Computed values

band alignment in G0W0 (on r2SCAN's bands) predicts that the (0 0 1) surface of strontium yttrium aluminum oxide SrY2Al2O7 in No. 139 (remark: from the mean of two faces 2.1 eV apart) has an E_vac − E_VBM (G0W0, lowest-energy surface) of 6.64 eV and an E_vac − E_CBM (G0W0, most stable face) of 0.31 eV.
band alignment in G0W0 (on r2SCAN's bands) predicts that the (001) surface of CsLiO in Pnma has an E_vac − E_VBM (G0W0, lowest-energy surface) of 3.34 eV and an electron affinity from one-shot GW of -1.08 eV.
band alignment in G0W0 (on r2SCAN's bands) gives the (10-11) surface of samarium aluminum oxide Sm3AlO6 in No. 148 (remark: 4f levels left out) an E_vac − E_VBM (G0W0, lowest-energy surface) of 6.25 eV and an E_vac − E_CBM (G0W0, most stable face) of -0.27 eV.
band alignment in G0W0 (on r2SCAN's bands) predicts that a (2 1 0)-oriented BiLiTeO6 surface in No. 102 (remark: from the mean of two faces 0.4 eV apart) has an E_vac − E_VBM (G0W0, lowest-energy surface) of 8.10 eV and an electron affinity from one-shot GW of 6.15 eV.
band alignment in G0W0 (on r2SCAN's bands) gives a (11-20)-oriented Ca3TeO6 surface in No. 148 (remark: from the mean of two faces 0.8 eV apart; about 1.5 eV less on a face of like energy) an E_vac − E_VBM (G0W0, lowest-energy surface) of 7.15 eV and an E_vac − E_CBM (G0W0, most stable face) of 1.12 eV.
band alignment in G0W0 (on r2SCAN's bands) gives the (0001) surface of bismuth gallium sulfide BiGaS3 in No. 164 (remark: about 1.1 eV more on a face of like energy) an E_vac − E_VBM (G0W0, lowest-energy surface) of 5.81 eV and an electron affinity from one-shot GW of 4.61 eV.
band alignment in G0W0 (on r2SCAN's bands) predicts that the (2-11) surface of Sr4Hf3Si(BO3)8 in P-1 (remark: about 0.7 eV less on a face of like energy) has an E_vac − E_VBM (G0W0, lowest-energy surface) of 9.53 eV and an E_vac − E_CBM (G0W0, most stable face) of 1.19 eV.
band alignment in G0W0 (on r2SCAN's bands) gives the (0 0 1) surface of kyanite (Al2SiO5) (remark: about 0.7 eV less on a face of like energy) an E_vac − E_VBM (G0W0, lowest-energy surface) of 10.15 eV and an E_vac − E_CBM (G0W0, most stable face) of 0.75 eV.
band alignment in G0W0 (on r2SCAN's bands) gives a (0 1 0)-oriented RaFrSiPN4 surface in No. 36 an E_vac − E_VBM (G0W0, lowest-energy surface) of 2.65 eV and an electron affinity from one-shot GW of -1.21 eV.
band alignment in G0W0 (on r2SCAN's bands) gives the (11-20) surface of rhombohedral LaAlO3 in R-3c (remark: about 1.3 eV less on a face of like energy) an E_vac − E_VBM (G0W0, lowest-energy surface) of 8.03 eV and an E_vac − E_CBM (G0W0, most stable face) of 2.02 eV.
G₀W₀@r2SCAN, with the vacuum from r2SCAN gives a (0001)-oriented corundum-type Ta2Mg4O9 surface in No. 165 an E_vac − E_VBM (G0W0, lowest-energy surface) of 7.14 eV and an E_vac − E_CBM (G0W0, most stable face) of 0.18 eV.
band alignment in G0W0 (on r2SCAN's bands) predicts that the (11-20) surface of sodium calcium oxide Na12CaO7 in No. 148 has an E_vac − E_VBM (G0W0, lowest-energy surface) of 4.26 eV and an electron affinity from one-shot GW of 0.27 eV.